Computed values

| formula | symmetry | functional | result |
|---|---|---|---|
| AuSe2Br6 | P-1 | r2SCAN+rVV10 | calculated least direct gap 0.39 eV; calculated band gap with spin-orbit coupling 0.17 eV |
| InScO3 | P63/mmc | HSE06 | calculated least direct gap 3.93 eV; calculated band gap with spin-orbit coupling 3.93 eV |
| ZnRbI3 | Cmc21 | HSE06 | calculated least direct gap 4.06 eV; calculated band gap with spin-orbit coupling 3.77 eV; calculated least direct gap with spin-orbit coupling 3.77 eV |
| Ba2SeCl2 | P-3m1 | HSE06 | calculated least direct gap 4.35 eV; calculated band gap with spin-orbit coupling 4.16 eV; calculated least direct gap with spin-orbit coupling 4.28 eV |